PbZrCl6 [C2/m] was studied in r2SCAN+rVV10 shifted to the HSE06 gap, where its refractive index at long wavelengths equals 1.99, its electronic permittivity equals 3.95, its refractive index at 589 nm equals 2.06, its birefringence at long wavelengths equals 0.146, its birefringence at 589 nm equals 0.180 and its Abbe number equals 18. C$_{14}$H$_{16}$O$_2$Pd [C222$_1$, orthorhombic] was studied in r2SCAN+rVV10 shifted to the HSE06 gap, where its refractive index at long wavelengths equals 1.94, its electronic permittivity equals 3.78, its refractive index at 589 nm equals 2.08, its birefringence at long wavelengths equals 0.322, its birefringence at 589 nm equals 0.557 and its onset of direct absorption at 1 per μm equals 3.01 eV.